Computed values

We ran HSE06 on Tb5O4I3Cl4 in P3, trigonal (remark: 4f levels left out) and found that its computed energy gap is 3.98 eV.
We ran HSE06 on Cs2S (caesium sulfide) in Fm-3m, cubic and found that its computed energy gap is 2.86 eV.
We ran r2SCAN+rVV10 on KPd3Bi2Te2 in P-3m1, trigonal and found that its computed energy gap is 0.00 eV.
We ran r2SCAN+rVV10 on Sn4Se3Cl2 in P-3m1 and found that its computed energy gap is 0.36 eV.